First-principles data

GGA-PBEsol predicts that RuNiAl2 (space group P4/mmm, no. 123) (-1.5% axial strain along [100] at fixed cross-section) (remark: without LO-TO splitting) has an ω_max(Γ) of 390 cm⁻¹.